Computed values

formula; space group; system; theory; result
Ba2SrCl6; P-62m, hexagonal; -; r²SCAN; ΔE_f -2.92 eV/atom
Y2Fe4Si3Ge; Amm2, orthorhombic; (001)-plane biaxial strain: +2.4%; LDA; electronic density of states near the Fermi level (within about 0.2 eV) 0.739 states/eV per atom